Computed values

Crystal  Space group  Case  Functional  Remark  Result  lab value
KCrSb4  Pnma  -  GGA-PBE  -  cell length a 8.921 angstrom; b-axis lattice constant 4.595 angstrom; c 17.69 angstrom  -
NiTi2S2Se2  Cm  -3% uniaxial strain along [100], other dimensions held  GGA-PBEsol  -  mean nearest-neighbor separation 2.366 angstrom; distance from sulfur to the closest atom in its first coordination shell 2.275 angstrom; distance from S to its farthest first-shell neighbor 2.477 angstrom  -
AgCuAl  P3m1  -  PET-OMat-S (machine-learned potential)  -  V/N 15.1 Å³/atom  -
NiAs-type molybdenum mononitride  -  -4.5% strain along [0001], no Poisson relaxation  GGA-PBE  -  DOS within ~0.2 eV of EF 0.442 states/eV per atom; mean Fermi velocity ⟨vF⟩ 7.102 10⁵ m/s; strain energy 53.91 meV per atom; σ (uniaxial, tension positive) -39.07 GPa  -
In6TeSSe4  -  ultrathin sheet  GGA-PBE  doubtful  ionization potential (IP) 5.82 eV  -
ordered Hf0.5Ti0.5O2  I-4m2  at 5 gigapascals  vdW-DF-cx  without LO-TO splitting  ω_max(Γ) 711 cm^-1  -
Zn6S2Se3Te  P3m1  -  PET-MAD-S 1.6 (machine-learned potential)  without LO-TO splitting  ω_max(Γ) 325 cm^-1  -
tungsten(VI) oxide  P-42_1m  +1.5% strain along [110], no Poisson relaxation  r²SCAN  -  calculated direct gap Eg,dir 1.768 eV  unstrained WO3 (P21/c): smallest direct gap 3.5 eV (direct optical gap, photoelectrochemical)
MoNbN2  P4/mmm  -  RPBE  -  DOS within ~0.2 eV of EF 0.638 states/eV per atom  -
rutile ferrous fluoride  P4_2/mnm  using the MnF2 cell parameters  r2SCAN0  -  calculated direct gap Eg,dir 4.839 eV; maximum spin magnetic moment on a single atom 3.766 μB  unstrained FeF2 (P42/mnm): ordered moment 4 μB (for Fe, 23 K)
HfTaV4  R-3m  (11-20)-plane biaxial strain: -4.5%  AM05  doubtful  DOS within ~0.4 eV of EF 1.313 states/eV per atom  -
PbCaZrNbO6  F-43m  -  SevenNet-0 (machine-learned potential)  -  V/N 14.1 Å³/atom  -
ordered InSe0.5S0.5  R3m  at 4 gigapascals  PBE+D3(BJ)  -  lowest q = 0 optical phonon frequency ν_opt (minus sign if imaginary) 44.32 cm^-1  -
inverse perovskite Sc3AlC  -  -  rSCAN  -  V/N 18.3 Å³/atom  -
Ni2As2S3Se3  R3  -  optB88-vdW  doubtful: the cell's symmetry or starting geometry may have kept it from a lower structure  ΔEf -0.15 eV/atom  -
GeSiCSn  P3m1  (0001)-plane biaxial strain: +0.8%  GGA-PBEsol  doubtful: it includes the strain energy of another functional's geometry  strain energy 6.520 meV per atom  -